HLaO [P4/nmm], free holes | HSE06 with spin–orbit coupling | max. power factor/τ (T = 900 K) 12 ×10¹⁰ W/(m K² s)
Al2MnNi3 [P-3m1] | r2SCAN meta-GGA | modulus of rigidity (G) 51.7 GPa | modulus of elasticity in tension 141 GPa | A_U 17
Sc5Au3 [P63/mcm] | r2SCAN meta-GGA | number of electrons per f.u. not assigned to any atom 0.06
B3Ir2 [P63/mmc], Ir-193 Moessbauer spectrometry | r2SCAN meta-GGA | Mössbauer quadrupole splitting of iridium -6.36 mm/s | electric field gradient V_zz at Ir -41.2 ×10²¹ V/m² | η_Q(Ir) 0.00
La18.18Si18.18O63.64 glass, interstitial Ag, mean across sites | HSE06 hybrid DFT (remark: this method missed its lab check; a learned potential made the glass) | vertical defect level above E_v, charge state +2 to +1 2.43 eV | E_CBM − ε_vert(+2→+1) 3.42 eV | vertical defect level above E_v, charge state 0 to +1 2.67 eV | E_CBM − ε_vert(0→+1) 3.16 eV | vertical defect level above E_v, charge state 0 to -1 5.25 eV | E_CBM − ε_vert(0→-1) 0.58 eV
CaGa2Se4 [I422], Ga vacancy | HSE06 hybrid DFT | (2-/-) CTL above the VBM 1.50 eV | (2-/-) CTL below the CBM 1.12 eV
B4Ca3H12O3 [Cmc21], negative charge carriers (e⁻) | r2SCAN with spin–orbit coupling | Seebeck coefficient (1e+21 cm⁻³ doping, 300 K) -31 uV/K
Co4IrNi7 [P-1] | r2SCAN meta-GGA | electric field gradient V_zz at Ir -3.46 ×10²¹ V/m² | η_Q(Ir) 0.35 | size of the Ir NMR quadrupolar coupling C_Q 68.2 MHz | highest NQR transition frequency for Ir 34.8 MHz
Ag8AuCa3 [R3m], Au-197 Moessbauer spectrometry | r2SCAN meta-GGA | Mössbauer quadrupole splitting of gold -0.05 mm/s
SrIr2Sb2 [C2/m], 193Ir Mössbauer spectrum | r2SCAN meta-GGA | Mössbauer quadrupole splitting of iridium 1.96 mm/s | electric field gradient V_zz at Ir 12.6 ×10²¹ V/m² | η_Q(Ir) 0.26
GaIrPdSnSr [P4/nmm], Ir-193 Moessbauer spectrometry | r2SCAN meta-GGA | Mössbauer quadrupole splitting of iridium -1.26 mm/s | electric field gradient V_zz at Ir -8.18 ×10²¹ V/m² | η_Q(Ir) 0.00
TaFeCoPt [Pmmm] | r2SCAN meta-GGA | electric field gradient V_zz at Ta 3.59 ×10²¹ V/m² | η_Q(Ta) 0.94
PbI2/BiClTe heterobilayer | HSE06 with a spin-orbit shift | computed bandgap of BiClTe 1.337 eV | computed bandgap of PbI2 2.450 eV
Cr3Co2N [P4132] | r2SCAN with spin–orbit coupling | Cr orbital magnetic moment (spin quantization axis along b) -0.009 Bohr magnetons | orbital moment of Cr for a-axis magnetisation -0.011 Bohr magnetons
CdCu2GeS2Te2 [C2] | r2SCAN meta-GGA | per-axis rms displacement of Cu atoms from equilibrium at 0 K 0.054 angstrom | per-axis rms displacement of Cd atoms from equilibrium at 0 K 0.046 angstrom | per-axis rms displacement of Ge atoms from equilibrium at 0 K 0.042 angstrom | per-axis rms displacement of Te atoms from equilibrium at 0 K 0.039 angstrom | per-axis rms displacement of S atoms from equilibrium at 0 K 0.051 angstrom
SmZn2 [Imma] | r2SCAN meta-GGA | formation energy relative to the convex hull 0.0 meV/atom
BaGePt2 [Pmmn] | r2SCAN meta-GGA | daylight transmission at 10 nm thickness 33 %
ISSm [R-3m] | r2SCAN+rVV10 and r2SCAN | α_e 3.06 | stabilisation energy of the electron polaron 78 meV | electron polaron effective mass 3.9 m_0
Li8Nb2O9 [P-1], Cl on O's site, site 2i at 0.42 0.36 0.06, in the growth that favours it most | r2SCAN with HSE06 band edges (remark: further charges may be stable) | ΔH_f (E_F = E_VBM + E_g/2) 0.29 eV
AsBi2Sr5 [Pnma] | r2SCAN+rVV10 | cell volume per atom 36 Å3/atom
MoS4Se4W3 [P3m1] | r2SCAN with spin–orbit coupling | spin-orbit-induced spin splitting in the valence band 460 meV | conduction band spin-splitting energy 21 meV
C2Hf8O [C2/m] | r2SCAN meta-GGA | elastic stiffness C66 32.6 GPa | elastic stiffness C25 2.5 GPa | elastic stiffness C35 -4.4 GPa
double perovskite La2MgO6Sn, free holes | HSE06 with spin–orbit coupling | max. power factor/τ (T = 300 K) 10 ×10¹⁰ W/(m K² s) | max. power factor/τ (T = 600 K) 20 ×10¹⁰ W/(m K² s) | max. power factor/τ (T = 900 K) 24 ×10¹⁰ W/(m K² s)
MnRuScSi2 [I-4m2] | r2SCAN with spin–orbit coupling | orbital moment μ_L of Mn for spins parallel to the c axis 0.033 Bohr magnetons | orbital moment μ_L of Ru for spins parallel to the c axis -0.009 Bohr magnetons | orbital moment of Mn for a-axis magnetisation 0.030 Bohr magnetons